Simulation summary

Within r2SCAN+rVV10, the ligand transfer F* + BF2Cl → Cl* + BF3, which hands Cl to a top Zn atom (originally bonded to 4 F and 1 O) on fluorinated (10-10) facet of wurtzite-phase ZnO carrying 11.9 F per square nanometre (1.34 nm² surface cell) (remark: the surface is metastable, as it has a lower form) is found to have an equilibrium length of the newly formed Cl-Zn bond in the optimized product structure of 2.29 angstrom.